First-principles data

Formula	Theory	Remark	Energy required to break the bond at T = 0 K [eV]
TaHCl<sub>2</sub> + H channel of gas-phase TaH<sub>2</sub>Cl<sub>2</sub> dissociation	r2SCAN-D4//ωB97X-D3(BJ)	not checked against measurements	2.94
WO + Cl channel of gas-phase WOCl dissociation	B2GP-PLYP-D3(BJ)//ωB97X-D3(BJ)	not checked against measurements; a ground state's spin is unsure	4.47
gas-phase dissociation TeEtF → TeF + C2H5	ωB97M-V//ωB97X-D3(BJ)	not checked against measurements	2.21
gas-phase dissociation Si(nPr)Cl3 → SiCl3 + nPr	ωB97M-V//ωB97X-D3(BJ)	not checked against measurements	3.95